First-principles data

orthorhombic HfInTi6 (space group Amm2) | PET-OMat-S (machine-learned potential) | energy of mixing from Ti3In and Ti3Hf in the P63/mmc structure: 54.53 meV/atom